Computed values

Q: What does r²SCAN+rVV10 give for NEt3 adsorbed on dried amorphous SiO2, with strained, exposed Si and 1.4 free OH per nm² (associative (non-dissociative) adsorption at 0.69 nm⁻²) (remark: this method missed its lab check; one small patch, and a learned potential made the glass; the surface is metastable, as it has a lower form)?
A: The E_slab+ads − E_slab − E_ads,free is -1.83 eV.

Q: What does r²SCAN+rVV10 give for SiCl2 on the 2×1 reconstructed Si(100) surface terminated by one Cl per dimer atom (associative (non-dissociative) adsorption at 0.85 nm⁻²) (remark: not checked against measurements; at best metastable, as a reacted form is lower in r2SCAN+rVV10)?
A: The E_slab+ads − E_slab − E_ads,free is -0.28 eV.

Task: estimate the HSE06-D3//r²SCAN+rVV10 result for H2S adsorbed on bare monoclinic HfO2(-111) (coverage 0.76 per nm², intact) (remark: not checked against measurements; at best metastable, as a reacted form is lower in r2SCAN+rVV10).
Answer: E_slab+ads − E_slab − E_ads,free -0.94 eV

Q: What does vdW-DF2 give for WCl6 on an otherwise clean Ir(111) surface (associative (non-dissociative) adsorption at 0.98 nm⁻²) (remark: the same calculation in r2SCAN+rVV10 missed its lab check; at best metastable, as a reacted form is lower in r2SCAN+rVV10)?
A: The E_slab+ads − E_slab − E_ads,free is -1.49 eV.

Q: What does optB88-vdW//rev-vdW-DF2 give for Mo(CO)6 adsorbed on Si-terminated tetragonal MoSi2(112) precovered with 2.4 Cl per nm² (1.65 nm² cell) (remark: the same calculation in rev-vdW-DF2 missed its lab check on clean surfaces)?
A: The chemisorption or physisorption energy (negative if bound) is -0.71 eV.

Q: What does RPBE-D3//r²SCAN+rVV10 give for HfCl4 adsorbate on 4H-SiC(0001) with a complete Si–H termination layer (associative (non-dissociative) adsorption at 1.02 nm⁻²) (remark: not checked against measurements)?
A: The E_slab+ads − E_slab − E_ads,free is -0.37 eV.

Q: What does r²SCAN+rVV10//rev-vdW-DF2 give for C2H4 on the mixed nitrogen/titanium-terminated TiN (100) surface (remark: the same calculation in rev-vdW-DF2 missed its lab check)?
A: The chemisorption or physisorption energy (negative if bound) is -0.54 eV and the formation energy relative to CH4(g) and H2(g) is 2.08 eV.

Task: estimate the vdW-DF2 result for HfCp(NMe2)3 adsorbed on Ru(0001), with a quarter layer of O in hcp hollows (2×2) (coverage 0.99 per nm², intact) (remark: not checked against measurements).
Answer: E_slab+ads − E_slab − E_ads,free -1.01 eV

Q: What does RPA+rSE@PBEsol//r²SCAN+rVV10 give for MoF6 adsorbed on hydroxylated anatase TiO2(001), with 4.7 terminal OH per nm² (coverage 0.78 per nm², intact) (remark: not checked against measurements; the real surface's reconstruction is left out; at best metastable, as a reacted form is lower in r2SCAN+rVV10)?
A: The E_slab+ads − E_slab − E_ads,free is -1.44 eV.

Q: What does RPBE//rev-vdW-DF2 give for atomic Cl adsorbed on Mo(110) precovered with 8.0 N per nm² (1.12 nm² cell) (remark: the same calculation in rev-vdW-DF2 missed its lab check on clean surfaces)?
A: The chemisorption or physisorption energy (negative if bound) is -2.62 eV and the ΔE_ads relative to the clean surface (positive = weaker adsorption) is 1.22 eV.

Q: What does r²SCAN+rVV10 give for SiMe2(NMe2)2 adsorbed on hydroxylated hexagonal La2O3(0001), with 10.0 OH per nm² (coverage 0.83 per nm², intact) (remark: not checked against measurements; one of several forms of this termination; the surface is metastable, as it has a lower form)?
A: The E_slab+ads − E_slab − E_ads,free is -0.98 eV.

Task: estimate the RPBE-D3//r²SCAN+rVV10 result for adsorption structure of CF2 on bare, non-hydroxylated α-Al2O3(0001) (associative (non-dissociative) adsorption at 0.73 nm⁻²) (remark: not checked against measurements; at best metastable, as a reacted form is lower in r2SCAN+rVV10).
Answer: E_slab+ads − E_slab − E_ads,free -1.15 eV